crystal  space group  case  functional  remark  result
reaction Cu(CH3CH(CH2)CH3)* → Cu(CH3C(CH2)CH3)* + H* on Al-terminated θ-CuAl2(001)  -  -  r2SCAN+rVV10//rev-vdW-DF2  the same calculation in rev-vdW-DF2 missed its lab check; the barrier may be too low, as DFT didn't follow the whole path  activation barrier from the adsorbed reactant 0.60 eV
the first transition state in the aqueous cleavage of the Si-N bond of Si(NHSiH3)2(NH2)-NHSiH3 (a cluster model of silicon nitride) by water  -  3 further explicit waters, in pure water, associative path; at this point: Si-O forms  ωB97M-V/SMD//B3LYP-D4  -  Si-N Wiberg bond order (bond to the leaving group) 0.82; intrinsic atomic orbital charge on the central Si 1.73 e; intrinsic atomic orbital charge on the leaving N -1.17 e; Si-O Wiberg bond order (forming bond) 0.17
gaseous MnCl(CO)4  -  name: tetracarbonylchloromanganese  PBE0-D3(BJ)//ωB97X-D3(BJ)  not checked against measurements; the double hybrid and the other functionals disagree  vertical ionization energy 8.90 eV
dissociation of an isolated RuO₃ molecule into RuO₂ and O⁻ upon capture of a free electron  -  -  B2GP-PLYP-D3(BJ)//ωB97X-D3(BJ)  not checked against measurements  thermochemical threshold energy at 0 K 3.42 eV
hydroxylated monoclinic ZrO₂ (-111) facet with 4.5 μ-OH groups per nm²  -  N atom (in C12H33HfN4; bonded to 2 C and Hf; one of 2 alike) of reacted Hf(NEtMe)4 (turned into C12H33HfN4 (with H from the slab, on O and Zr)), coverage 0.75 per nm²  r2SCAN ΔSCF on r2SCAN+rVV10 geometries  its lab check passed, but had no case like this; other products may be lower  core-level N 1s binding energy (from the vacuum level of the adsorbate-free surface, calibrated to one measured line) 402.22 eV
amorphous InGaZnO₄ quenched at 270 K/ps  -  In atom (neighbours O at 2.07, 2.08, 2.15 and 2.17 Å; nearest metal Zn at 2.91 Å; 4.4 Å from the defect) at an O vacancy (charge +1; the missing O was bonded to 2 In and 1 Ga; nearest metals In at 2.0 Å, In at 2.1 Å, Ga at 2.3 Å, Ga at 3.5 Å and In at 3.8 Å)  DFT-r2SCAN  not checked against measurements; a learned potential made the glass; this method's Ga and In couplings were 30 to 70% too small in two measured radicals; the isotropic part lacks core polarization; this form is never the stable one in HSE06  isotropic ¹¹⁵In hyperfine coupling 188 MHz; principal ¹¹⁵In hyperfine value (smallest in size) 185 MHz; principal ¹¹⁵In hyperfine value (middle in size) 186 MHz; principal ¹¹⁵In hyperfine value (largest in size) 192 MHz
(3-aminopropyl)triethoxysilane adsorbed on amorphous Al2O3 with 7.2 OH per nm²  -  coverage 0.45 per nm², intact  RPBE-D3//r2SCAN+rVV10  not checked against measurements; one small patch, and a learned potential made the glass; the surface is metastable, as it has a lower form  adsorption energy (negative if bound) -2.20 eV
VCl4 adsorbed on α-cristobalite SiO2(101) with 4.9 single silanols per nm²  -  coverage 0.61 per nm², intact  r2SCAN+rVV10  -  deformation energy of the surface 0.17 eV; deformation energy of the adsorbate 0.46 eV; interaction energy of the deformed adsorbate and surface -1.28 eV; nonlocal dispersion term of the adsorption energy -0.29 eV; zero-point energy change on adsorption 0.02 eV; highest harmonic wavenumber of the adsorbate 474 cm-1
surface reaction RuCl₂(CO)₃(ads) + AlH₃(ads) → RuCl(CO)₃(ads) + AlH₃Cl(ads) on Ru(0001)  -  -  harmonic transition-state theory on r2SCAN+rVV10//rev-vdW-DF2  the same calculation in rev-vdW-DF2 missed its lab check on barriers; the saddle has no imaginary mode on a rigid slab; the saddle is mainly another motion than the bond's breaking  log10 of the forward rate constant in s⁻¹ (200 °C, per site at unit coverages) 9.3; log10 of the forward rate constant in s⁻¹ (300 °C, per site at unit coverages) 9.8; log10 of the forward rate constant in s⁻¹ (400 °C, per site at unit coverages) 10.2; log10 of the backward rate constant in s⁻¹ (300 °C, per site at unit coverages) -1.4
clean TiN(100) surface  -  C atom (bonded to 2 H, C and Ru; one of 2 alike) of intact adsorbed tricarbonyl(2,3-dimethylbutadiene)ruthenium, coverage 0.86 per nm²  PBEsol ΔSCF on r2SCAN+rVV10 geometries  not checked against measurements; the hole is probably overscreened in this small cell; a charge-transfer final state, so the main line may lie higher  core-level C 1s binding-energy shift (relative to C bonded to 2 H, C and Ru in gaseous Ru(dmbd)(CO)3, after adding the adsorbate-free surface's work function) -2.62 eV
perovskite-type SrTiO₃  -  (110) film clamped to the lattice of SrRuO3, space group Cc, pseudocubic axes a ≤ b  DFT-PBEsol  not checked against measurements  lattice constant a 3.893 Å; lattice constant b 3.893 Å; lattice constant c 3.900 Å; volume per formula unit 59.11 Å³; mean bond angle at the anions that join octahedra 170.2 degrees; largest deviation of a cell angle from 90° 0.2 degrees
•Si≡C3 defect near the interface of SiO₂ on polar-face 4H-SiC in model 3  -  0.6 Å into the 4H-SiC from interface 1, the Si face, (0001), of 4H-SiC against SiO2, total charge +1, reaction: Si-H → bare Si + H in a nearby bond  r2SCAN + harmonic transition-state theory  one path at one site in one model; the bonds that change differ from those named; only H's modes are counted; no tunnelling; the same calculation in HSE06 missed its lab check  kinetic isotope effect on the reverse rate, hydrogen over deuterium (at 125 °C) 3.3; kinetic isotope effect on the reverse rate, hydrogen over deuterium (at 400 °C) 2.1
Cu2O  Pn-3m  interstitial N  DFT-r2SCAN  the spin is unsure; a lower state may be missing  unpaired electrons (charge +1) 2; unpaired electrons (charge 0) 1; unpaired electrons (charge -2) 1
gas-phase reaction InEt2(hmds) + H2O → InEt(hmds)(OH) + C2H6  -  hmds: bis(trimethylsilyl)amido  transition-state theory on ωB97M-V//PBE0-D3(BJ)  not checked against measurements; the barrier from the reactants' complex may be much higher  log10 of the rate per molecule in s⁻¹ under 100 Pa of the co-reactant (200 °C) -4.3; log10 of the rate per molecule in s⁻¹ under 100 Pa of the co-reactant (300 °C) -3.2; log10 of the rate per molecule in s⁻¹ under 100 Pa of the co-reactant (400 °C) -2.4
p(2×2) asymmetric-dimer reconstruction of clean Si(100)  -  surface Si atom (bonded to 3 Si, and to F of the adsorbate; 0.3 Å below the adsorbate-free surface's top heavy atom) beside reacted BF3 (split into BF2 (on Si) and F (on Si)), coverage 0.85 per nm²  r2SCAN ΔSCF on r2SCAN+rVV10 geometries  its lab check passed, but had no case like this; other products may be lower  core-level Si 2p3/2 binding energy (from the vacuum level of the adsorbate-free surface, calibrated to one measured line) 105.55 eV; core-level Si 2p3/2 binding-energy shift (relative to the substrate's own line) 1.30 eV; initial-state part of the Si 2p3/2 shift (relative to the substrate's own line) 0.92 eV; final-state (screening) part of the Si 2p3/2 shift (relative to the substrate's own line) 0.38 eV
tetragonal (P42/nmc) Hf0.5Zr0.5O2 with Al on 6.25% of the cation sites and compensating vacancies on 1.56% of the O sites  -  clamped to the polar phase's (001) plane at 0% biaxial strain, in its own lowest orientation, one quasi-random Hf15Zr15Al2O63 cell  r2SCAN+rVV10  the tetragonal cell is distorted, and is tetragonal only on average  volume per cation site 33.26 Å³; mean in-plane stress (positive if tensile) -0.2 GPa
perovskite SrTiO3 with 1 Zr for Ti in 4 formula units  -  stress-free  DFT (LDA)  not checked against measurements  energy relative to 0.75 perovskite SrTiO3 + 0.25 perovskite SrZrO3 65.8 meV per formula unit
loss of one H atom from adsorbed CH₃C(CH₂)CH₃ to the surface, forming CH₃C(CH₂)CH₂* and H*, on Al-terminated RuAl(100)  -  -  optB88-vdW//rev-vdW-DF2  the same calculation in rev-vdW-DF2 missed its lab check  activation barrier from the adsorbed reactant 1.08 eV; energy of the transition state relative to the gas-phase reactant 0.15 eV
gaseous SbCl2I⁺  -  doublet, cation of: dichloroiodoantimony  ωB97X-D3(BJ)  -  zero-point energy 0.082 eV
gaseous MnOBr2  -  name: dibromooxomanganese  ωB97M-V without VV10//ωB97X-D3(BJ)  -  dipole moment 0.27 D
hydroxylated (001)-oriented monoclinic HfO₂ surface with 7.6 × 10¹⁴ bridging OH/cm²  -  band of the skeletal bend at Hf bonded to three Cl and three O (mixed with the bend of OH bonded to three Hf; antisymmetric Hf-O stretch of O bonded to three Hf; one mode per cell) at the reacting site after the step O-H* + HfCl4 → O-HfCl3* + HCl, 1.1 nm² cell  rev-vdW-DF2  not checked against measurements; the product may have lower forms; less sure, as it couples to atoms that were held  infrared intensity (per cell, field normal to the surface) 9.0 km/mol
Al in place of one Ni atom 4.2 Å below the Al/Ni-terminated NiAl(110) surface  -  -  r2SCAN+rVV10 on rescaled rev-vdW-DF2 geometries  the same calculation in rev-vdW-DF2 missed its lab check on pure metals  substitution energy (Al taken from solid Al, Ni returned to ferromagnetic solid Ni) 1.69 eV
[Ru(NH₃)(H₂O)₅]4+ (solvent: water)  -  octahedral, triplet  ωB97M-V/SMD//B3LYP-D4 with no outer waters  -  intrinsic atomic orbital charge on Ru 1.81 e; intrinsic atomic orbital charge on the ammonia ligand 0.48 e; mean intrinsic atomic orbital charge per water ligand 0.34 e; intrinsic atomic orbital charge on the most positive H 0.483 e; spin population on Ru 1.73
a single Rh adatom at a B step (with a triangular microfacet), with W in every second site of its edge, of Rh(111)  -  -  transition-state theory on RPBE with PBEsol's prefactor  the same calculation in r2SCAN+rVV10 missed its lab check on barriers; the added element's arrangement is assumed; the prefactor is assumed, and may be tenfold off  rate per path of descending the step by exchange (25 °C) 36 s⁻¹; rate per path of descending the step by exchange (100 °C) 5500 s⁻¹; rate per path of descending the step by exchange (250 °C) 1.7e+06 s⁻¹; rate per path of descending the step by exchange (400 °C) 3.9e+07 s⁻¹
amorphous Si₃N₄ surface with 4.3 NH₂ nm⁻² and 4.3 NH nm⁻²  -  reaction N-H* + Ru(EtCp)(dmpd) → N-Ru(EtCp)* + Hdmpd (Ru(EtCp)(dmpd) = (2,4-dimethylpentadienyl)(ethylcyclopentadienyl)ruthenium), 1.16 nm² cell, gas at 10 Pa  transition-state theory on optB88-vdW//r2SCAN+rVV10  r2SCAN+rVV10 missed its lab check on sticking probabilities; crowded by its periodic images; its edge-sharing tetrahedra may be unusually reactive; one patch of a glass that a learned potential made; the product can fall back, so it assumes a further step that takes 1 s; the saddle may be that of another motion; the slab has a lower form  log10 of the net rate per site in s⁻¹, ignoring competing reactions (150 °C) -10.2; log10 of the net rate per site in s⁻¹, ignoring competing reactions (250 °C) -7.9; log10 of the net rate per site in s⁻¹, ignoring competing reactions (350 °C) -5.8; log10 of the net rate per site in s⁻¹, ignoring competing reactions (450 °C) -4.3
InP  F-43m, No. 216  in shear on (111) along [1-10], other stresses relaxed  DFT-PBEsol  the same calculation in r2SCAN missed its lab check  ideal shear strength (first peak of the true stress) 4.65 GPa
gaseous Mo(CH3O)(OH)F4  -  -  ωB97X-D3(BJ)  -  dipole moment 2.95 D
acetic acid adsorbed on bare anatase TiO2(101)  -  coverage 0.86 per nm², intact  RPBE-D3//r2SCAN+rVV10  -  adsorption energy (negative if bound) -0.98 eV
fluorinated MgO(111), with 13.1 bridging F per nm²  -  recoil ejection of MgF from the surface, kick along the outward normal to the group MgF as a whole with ligands that it shared with its neighbours, which has 3 Mg-O, 2 Mg-F and 2 F-Mg bonds to the surface and whose Mg lies 0.96 Å below the highest atom, 0.91 nm² cell at 0 K, one trajectory after a recoil of 14.01 eV  r2SCAN molecular dynamics  -  magnetic moment within the MgF's atomic spheres (at 56 fs) 0.00 μB; magnetic moment within the MgF's atomic spheres (at 68.31 fs) 0.00 μB; magnetic moment within the MgF's atomic spheres (at 80.33 fs) 0.00 μB; magnetic moment within the MgF's atomic spheres (at 95.18 fs) 0.00 μB; magnetic moment within the MgF's atomic spheres (at 113.89 fs) 0.00 μB
bare NiSi (010) substrate (Pnma axes, b < a, c)  -  N atom (bonded to 3 F, and to Ni of the surface) of intact adsorbed NF3, coverage 0.89 per nm²  r2SCAN on r2SCAN+rVV10 geometries  the thin slab distorts; the surface is metastable, as it has a lower form; at best metastable, as a reacted form is lower  Bader charge of N (ground state) 0.77 e; Bader charge of N (with the core hole, counting its charge) 0.34 e; adsorbate's gain of Bader electrons with the core hole (which overstates the charge transfer) 1.02
Ge  Fd-3m, No. 227  Pd_i at the (111) ESF, charge 0, relative to its lowest site in the bulk  PBEsol on rescaled r2SCAN geometries (VASP)  not checked against measurements  site energy (1.8 Å from the fault's middle, beside 6 Ge) -0.071 eV; site energy (4.7 Å from the fault's middle, beside 6 Ge) -0.072 eV
a single Ti adatom on Cu(100)  -  unreacted with the surface  DFT-PBEsol  the same calculation in r2SCAN+rVV10 missed its lab check  binding energy against the free atom (positive if bound) 4.13 eV